Simulation summary

Q: What does r2SCAN meta-GGA give for Zr2N2O (C2/m)?
A: The ΔE_f is -2.32 eV/atom.

Q: What does DFT-LDA give for the neutral point defect Ge_{Sc} in ScGe3 (Cmcm, #63) (32-atom host supercell, Ge-rich regime) (remark: doubtful: it includes the strain energy of another functional's geometry)?
A: The defect formation enthalpy ΔH_f is 2.01 eV.

Q: What does HSE06 hybrid DFT give for the point defect Mg_{In} in InCu2 (Fd-3m, #227) (substituted fraction x = 1/8) (remark: doubtful)?
A: The substitution energy is -0.25 eV.

Task: estimate the MS1 result for ScSrP(100) surface (P4/nmm, #129) (slab thickness = 4.2 Å).
Answer: E_vac − E_F 3.09 eV

Q: What does HSE06 hybrid DFT give for the (11-20) surface of ScIn3GaN5 (R3m) (5.2 Å film)?
A: The calculated band gap E_g is 1.53 eV.

Task: estimate the HSE06 hybrid DFT result for SnAgBa(001) surface (P213, #198) (slab thickness = 7.3 Å) (remark: doubtful: this k-mesh is coarse for a metal).
Answer: E_vac − E_VBM 2.52 eV

Q: What does r2SCAN+D3(BJ)-ATM give for the point defect Au_{Al} in B2 AlIr (substituted fraction x = 1/16)?
A: The substitution energy is 3.31 eV.

Q: What does LDA (VWN) give for Sc6O3N2 (C2/m, #12)?
A: The electronic density of states near the Fermi level (within about 0.4 eV) is 0.364 states/eV per atom.

Task: estimate the DFT-LDA result for Y2SbTe (P4/mmm, #123) (remark: doubtful: it includes the strain energy of another functional's geometry).
Answer: ΔE_f -1.34 eV/atom

Q: What does rev-vdW-DF2 give for an atomically thin sheet of TiHf3S6Se2 (Cm, #8) (1L nanosheet)?
A: The E_vac − E_VBM is 6.08 eV.

Q: What does PET-MAD-S 1.6 (machine-learned potential) give for MgKRbH4 (I4mm, #107)?
A: The elastic modulus C44 is 15.48 GPa, the Hill-averaged Poisson ratio is 0.162, the v_L (polycrystal) is 4.645 km/s, the v_t (polycrystal) is 2.950 km/s and the θ_D from the mean sound velocity is 380.8 K.

Q: What does PET-MAD-S 1.6 (machine-learned potential) give for Sn3InAg (C2/m, #12)?
A: The ΔE_f is 0.13 eV/atom.

Task: estimate the DFT (PBEsol) result for the point defect Rh_{Cu} in ilmenite-type VCuO3 (R-3, #148) (substituted fraction x = 1/8).
Answer: net spin magnetic moment per cell 1.998 Bohr magnetons and largest atomic spin magnetic moment 0.343 Bohr magnetons

Task: estimate the optB86b-vdW+U result for Sr2ZrMnO6 (Fm-3m) (remark: not the ground state).
Answer: largest atomic spin magnetic moment 2.942 Bohr magnetons

Q: What does HSE06 hybrid DFT give for Ga5PtSc3 (P-62m, #189)?
A: The calculated band gap E_g is 0.00 eV.

Task: estimate the r2SCAN meta-GGA result for the point defect Fe_{Rh} in Sn4AgRh2 (R-3m, #166) (substituted fraction x = 1/8) (remark: doubtful).
Answer: net spin magnetic moment per cell 2.003 Bohr magnetons

Task: estimate the HSE06+D3 result for a sheet of HfSn2S6 (P-31m) (1 layer).
Answer: calculated band gap E_g 2.01 eV

Task: estimate the optB88-vdW result for PdLaGe2 (Cmcm, #63) (remark: doubtful: it includes the strain energy of another functional's geometry).
Answer: ΔE_f -0.83 eV/atom

Q: What does r2SCAN meta-GGA give for the point defect Pt_{Ir} (4-fold site) in Ir5TiMg2B2 (P4/mbm, #127) (substituted fraction x = 1/20)?
A: The electronic density of states near the Fermi level (within about 0.4 eV) is 0.197 states/eV per atom.

Task: estimate the PET-OMAD-S (machine-learned potential) result for Ti2Au2C (R-3m).
Answer: arithmetic mean of the Voigt and Reuss shear moduli 56.86 GPa, VRH-averaged elastic modulus E 151.8 GPa, elastic modulus C11 218.0 GPa, elastic modulus C12 106.6 GPa, elastic modulus C13 118.4 GPa and elastic modulus C33 264.3 GPa

Task: estimate the r2SCAN meta-GGA result for the neutral point defect V_{Si} in Mo2CeCSi2 (P4/mmm, #123) (supercell of 24 atoms).
Answer: electronic density of states near the Fermi level (within about 0.4 eV) 1.067 states/eV per atom

Task: estimate the r2SCAN meta-GGA result for Ti3C2N (C2/m).
Answer: unit-cell parameter a 5.254 Å, b-axis length 9.120 Å and c-axis length 3.035 Å

Task: estimate the HSE06 hybrid DFT result for Cu5Pd4(110) surface (I4/mmm, #139) (slab thickness = 5.7 Å) (remark: doubtful).
Answer: electronic density of states near the Fermi level (within about 0.2 eV) 0.221 states/eV per atom

Q: What does HISS give for Rh5NbZr6(001) surface (Immm, #71) (slab thickness = 6.9 Å)?
A: The E_vac − E_F is 4.06 eV.